DFT results

| formula | symmetry | system | functional | result |
|---|---|---|---|---|
| Ca₂Pd(PO₄)₂ | No. 12 | - | DFT (r2SCAN) | strongest infrared line 908 cm-1; strongest infrared line's intensity 2550 km/mol; total infrared intensity 8170 km/mol; highest polar longitudinal frequency 1180 cm-1 |
| γ-Zn₃(PO₄)₂ | - | for T = 300 K | DFT (r2SCAN) | lattice thermal conductivity (a) 1.6 W/(m K); lattice thermal conductivity (b) 0.96 W/(m K); lattice thermal conductivity (c) 1.6 W/(m K) |